DFT results

La2YFe3Si6 [C2/m], under +1.12% shear between [100] and [010]; r²SCAN; density of states within about 0.4 eV of the Fermi energy: 0.703 states/eV per atom; strain energy: 0.429 meV/atom; shear stress: 0.714 GPa
Co4AlInGaGe [Pmm2]; GGA-PBEsol; density of states within about 0.4 eV of the Fermi energy: 0.588 states/eV per atom; degree of spin polarisation around EF: 7.91 %; Hill-averaged shear modulus GH: 76.98 GPa; modulus of elasticity (Hill average): 201.3 GPa; highest Γ-point phonon frequency of the simulation cell: 320.8 cm-1; maximum site-projected spin moment: 0.602 μ_B